transition state for protolytic elimination of HF from RhF6 + (CH3)3CNH2 to form Rh((CH3)3CNH)F5 in the gas phase, quartet path; ωB97X-D3(BJ); modulus of the imaginary frequency ω‡: 176 cm^-1; Hirshfeld charge of the first reactant fragment: -0.35 e; total spin population on the atoms of the first reactant: 2.06
transition state of the gas-phase abstraction Si(CH3)3(N(CH3)2) + CF3 → Si(CH2)(CH3)2(N(CH3)2) + CHF3, along the doublet reaction coordinate; ωB97X-D3(BJ); modulus of the imaginary frequency ω‡: 1766 cm^-1; Hirshfeld charge of the first reactant fragment: 0.05 e; total spin population on the atoms of the first reactant: 0.50
transition state of the gas-phase abstraction Cu(Me-amd) + Cl → Cu(CH3NC(CH3)NCH2) + HCl, doublet path; Me-amd: N,N'-dimethylacetamidinate; ωB97X-D3(BJ); modulus of the imaginary frequency ω‡: 199 cm^-1; Cu–Cl bond length (additional bond between the reactants): 2.32 Å; MBO(Cu–Cl) for the additional bond between reactants 1 and 2: 0.43; Hirshfeld charge of the first reactant fragment: 0.03 e; total spin population on the atoms of the first reactant: 0.95
TS for the homogeneous vapor-phase exchange of ligands that converts RhH(CO)4 and In(CH3)3 into Rh(CH3)(CO)4 and InH(CH3)2, via the spin-singlet route; ωB97X-D3(BJ); modulus of the imaginary frequency ω‡: 152 cm^-1; Hirshfeld charge of the first reactant fragment: 0.40 e
third saddle point along the reaction path for Zr–O bond rupture by H3PO4 in water-solvated ZrF3-OZr(OH)3 (cluster model for ZrO2), 3 further explicit waters, etchant at 1 mol/L, a path on which the metal first binds the new group; at this point: Zr-O forms; B3LYP-D4/C-PCM; modulus of the imaginary frequency ω_i: 134 cm^-1; forming Zr–O bond distance: 2.984 Å
transition state of the gas-phase protolysis Ir(EtCp)(CO)2 + HCOOH → Ir(HCOO)(CO)2 + EtCpH, singlet path; EtCpH: 1-ethylcyclopentadiene; ωB97X-D3(BJ); modulus of the imaginary frequency ω‡: 1474 cm^-1; Hirshfeld charge of the first reactant fragment: 0.01 e
TS for the homogeneous vapor-phase exchange of ligands that converts WH3Cl2 and SiH4 into WH4Cl and SiH3Cl, along the doublet reaction coordinate; ωB97X-D3(BJ); modulus of the imaginary frequency ω‡: 21 cm^-1; W–Si bond length (additional bond between the reactants): 3.33 Å; MBO(W–Si) for the additional bond between reactants 1 and 2: 0.13; Hirshfeld charge of the first reactant fragment: -0.07 e; total spin population on the atoms of the first reactant: 0.98
WOCl2I2 + HI → WOClI3 + HCl protolysis transition state in the gas phase, via the spin-singlet route; ωB97X-D3(BJ); modulus of the imaginary frequency ω‡: 410 cm^-1; Hirshfeld charge of the first reactant fragment: -0.15 e
the transition state of the gas-phase oxygen transfer Cu(hfac) + N2O → CuO(hfac) + N2, triplet path, step 2 of 2; hfac: hexafluoroacetylacetonate; ωB97X-D3(BJ); modulus of the imaginary frequency ω‡: 612 cm^-1; Cu–N bond length (additional bond between the reactants): 2.46 Å; MBO(Cu–N) for the additional bond between reactants 1 and 2: 0.16; Hirshfeld charge of the first reactant fragment: 0.36 e; total spin population on the atoms of the first reactant: 0.88
transition state of the gas-phase protolysis Ir(acac)(cod) + HCOOH → Ir(HCOO)(cod) + Hacac, singlet path; Hacac: acetylacetone (enol), acac: acetylacetonate, cod: 1,5-cyclooctadiene; ωB97X-D3(BJ); modulus of the imaginary frequency ω‡: 549 cm^-1; Hirshfeld charge of the first reactant fragment: 0.01 e
transition state for the insertion reaction B(CH3)3 + GeH2 → CH3B(CH3)GeH2CH3 in the gas phase, step 2 of 2 along the singlet reaction coordinate; ωB97X-D3(BJ); modulus of the imaginary frequency ω‡: 97 cm^-1; Hirshfeld charge of the first reactant fragment: -0.15 e
transition state of the gas-phase ligand exchange Ta(N(CH3)2)5 + SiH2Cl2 → Ta(N(CH3)2)4Cl + SiH2ClN(CH3)2, step 1 of 2 along the singlet reaction coordinate; ωB97X-D3(BJ); modulus of the imaginary frequency ω‡: 79 cm^-1; Hirshfeld charge of the first reactant fragment: -0.02 e
Ga(CH3)I2 + HI → GaI3 + CH4 protolysis transition state in the gas phase, via the spin-singlet route; ωB97X-D3(BJ); modulus of the imaginary frequency ω‡: 1102 cm^-1; Ga–H bond length (additional bond between the reactants): 1.89 Å; MBO(Ga–H) for the additional bond between reactants 1 and 2: 0.13; Hirshfeld charge of the first reactant fragment: -0.04 e
transition state of the gas-phase ligand exchange Rh(acac)(cod) + SiH(CH3)3 → RhH(cod) + Si(CH3)3(OC(CH3)(CHC(CH3)(O))), singlet path; acac: acetylacetonate, cod: 1,5-cyclooctadiene; ωB97X-D3(BJ); modulus of the imaginary frequency ω‡: 116 cm^-1; Rh–Si bond length (additional bond between the reactants): 2.83 Å; MBO(Rh–Si) for the additional bond between reactants 1 and 2: 0.20; Hirshfeld charge of the first reactant fragment: 0.09 e
the transition state of the gas-phase protolysis Rh(CH2CHCH2)(CO)2 + CH3SH → Rh(CH3S)(CO)2 + CH3CHCH2, singlet path; ωB97X-D3(BJ); modulus of the imaginary frequency ω‡: 1146 cm^-1; Hirshfeld charge of the first reactant fragment: -0.03 e
the transition state of the gas-phase protolysis SiH2ClCH3 + H2 → SiH3Cl + CH4, singlet path; ωB97X-D3(BJ); modulus of the imaginary frequency ω‡: 1270 cm^-1; Si–H bond length (additional bond between the reactants): 1.63 Å; MBO(Si–H) for the additional bond between reactants 1 and 2: 0.31; Hirshfeld charge of the first reactant fragment: 0.03 e
the transition state of the gas-phase protolysis Ni(CH2CHCH2)Cp + CH3C(O)OH → Ni(CH3C(O)O)Cp + CH3CHCH2, triplet path; ωB97X-D3(BJ); modulus of the imaginary frequency ω‡: 1313 cm^-1; Hirshfeld charge of the first reactant fragment: 0.09 e; total spin population on the atoms of the first reactant: 1.93
TS for the homogeneous vapor-phase exchange of ligands that converts PtF6 and SiH2Cl2 into PtClF5 and SiH2ClF, step 2 of 2 along the triplet reaction coordinate; ωB97X-D3(BJ); modulus of the imaginary frequency ω‡: 122 cm^-1; Hirshfeld charge of the first reactant fragment: -0.24 e; total spin population on the atoms of the first reactant: 1.06
TS for the homogeneous vapor-phase exchange of ligands that converts VOCl3 and SiH(CH3)3 into VH(O)Cl2 and SiCl(CH3)3, via the spin-singlet route; ωB97X-D3(BJ); modulus of the imaginary frequency ω‡: 185 cm^-1; V–Si bond length (additional bond between the reactants): 3.10 Å; MBO(V–Si) for the additional bond between reactants 1 and 2: 0.22; Hirshfeld charge of the first reactant fragment: -0.20 e
transition state of the gas-phase ligand exchange NbH3Cp2 + Al(CH3)3 → NbH3(CH3)Cp + Al(CH3)2Cp, step 1 of 2 along the singlet reaction coordinate; ωB97X-D3(BJ); modulus of the imaginary frequency ω‡: 115 cm^-1; Hirshfeld charge of the first reactant fragment: 0.21 e
the transition state in the aqueous cleavage of the Ti-O bond of Ti(OH)3-OTi(OH)3 (a cluster model of TiO2) by acid hydrolysis with H3O⁺, 3 further explicit waters, etchant at 1 mol/L, hydrolysis; at this point: Ti-O breaks; B3LYP-D4/C-PCM; modulus of the imaginary frequency ω_i: 44 cm^-1
TS for the homogeneous vapor-phase exchange of ligands that converts SnCl4 and SiH(CH3)3 into SnHCl3 and SiCl(CH3)3, via the spin-singlet route; ωB97X-D3(BJ); modulus of the imaginary frequency ω‡: 212 cm^-1; Sn–Si bond length (additional bond between the reactants): 3.15 Å; MBO(Sn–Si) for the additional bond between reactants 1 and 2: 0.18; Hirshfeld charge of the first reactant fragment: -0.22 e
transition structure of the aqueous acid hydrolysis (H3O⁺) of Sc-O in the Sc(OH)2(H2O)-OSc(OH)2(H2O) model cluster of Sc2O3, 3 further explicit waters, etchant at 1 mol/L, hydrolysis; at this point: Sc-O breaks; B3LYP-D4/C-PCM; modulus of the imaginary frequency ω_i: 80 cm^-1
transition state of the gas-phase reaction CoCp2 + SiF(OSiH3)3 → CoCpF + Si(OSiH3)3(cyclo[CHCHCHCHCH]), doublet path; second reactant: a molecular model of a fluoride; surface modeled: silica; ωB97X-D3(BJ) (remark: spin-contaminated); modulus of the imaginary frequency ω‡: 186 cm^-1; Hirshfeld charge of the first reactant fragment: 0.16 e; total spin population on the atoms of the first reactant: 0.98